Simulation summary

1. Ca$_{6}$Se$_{3}$TeS$_{2}$ (C2/m): DFT-r2SCAN heat of formation -2.28 eV/atom
2. ScSrPO (Pmc2$_{1}$): SG4 Debye temperature derived from elastic moduli 226.3 K
3. HfCs$_{2}$F$_{6}$ (Fm$\bar{3}$m): DFT-PBEsol polycrystalline shear modulus in the Voigt-Reuss-Hill approximation 5.24 GPa, E$_{VRH}$ 14.02 GPa, elastic modulus C$_{11}$ 21.69 GPa, elastic modulus C$_{12}$ 10.58 GPa, elastic modulus C$_{44}$ 5.05 GPa
4. YNiZn4 (P-6m2): DFT-PBEsol (remark: without LO-TO splitting) ω$_{max}$(Γ) 275 cm-1
5. CdAgLiSiSe$_{3}$Te (P1): DFT-HSE06 mass density 4.889 g/cm³, ⟨d$_{NN}$⟩ 2.440 angstrom, unit-cell edge length a 5.900 angstrom, b-axis length 5.907 angstrom, c-axis length 7.295 angstrom, mean Cd-site bond distance (CN = 4) 2.734 angstrom
6. CdAu$_{2}$SiTe$_{4}$ (I$\bar{4}$2m): DFT-HSE06 volume 30.9 Å^3/atom
7. ThK$_{2}$IBr$_{5}$ (Cm): rVV10 heat of formation -1.97 eV/atom
8. wurtzite MgTe, under biaxial strain of -1.5% in the (0001) plane: DFT-PBEsol (remark: without LO-TO splitting) ω$_{max}$(Γ) 270 cm-1
9. Cu2CaSnSSe3 (Cm): DFT-PBEsol volume 24.2 Å^3/atom
10. ZnHg3SeTe3 (R3m): DFT-PBEsol bulk modulus K 45 GPa
11. InCuSiS$_{4}$ (I$\bar{4}$): DFT-PBEsol static dielectric constant κ 10.0
12. GaV$_{2}$C (R3m), cell parameters taken from Ta$_{2}$GaC: DFT-PBEsol electronic density of states near the Fermi level (within about 0.2 eV) 0.698 states/eV per atom, average band velocity magnitude at E$_{F}$ 2.512 10⁵ m/s, direction-averaged Drude plasma frequency 3.306 eV, ħω_p,ab 3.762 eV, ħω_p,c 2.116 eV, directionally averaged resistivity–mean free path product 14.89 10⁻¹⁶ Ω m²